formula	space group	functional	result	measured
tetragonal Ga<sub>4</sub>SiP<sub>2</sub>S	I-4, tetragonal	DFT-HSE06	computed direct band gap 1.73 eV	-
orthorhombic BeK<sub>2</sub>F<sub>4</sub>	Pnma, orthorhombic	r2SCAN, of the electrons alone, at long wavelengths	birefringence 0.007; refraction index 1.395	-
orthorhombic AlSCl	Pnma, orthorhombic	DFT-HSE06	computed E<sub>gap</sub> 5.0 eV	-
orthorhombic USrO<sub>4</sub>	Pbcm, orthorhombic	DFT-r2SCAN	formation enthalpy -3.4 eV/atom	formation enthalpy -1988.4 kJ/mol (β, 298 K, solution calorimetry)